Simulation summary

Task: estimate the SOGGA result for rhombohedral SrTiF6 (#166) (-2.25% (0001) biaxial strain, out-of-plane dimension fixed).
Answer: energy relative to the unstrained cell 8.664 meV/atom and mean in-plane stress, positive in tension -4.303 GPa

Q: What does r²SCAN+rVV10+SOC give for orthorhombic TaNbP2 (#25) ((010) plane strained biaxially by -0.75%)?
A: The calculated band gap is 0.00 eV.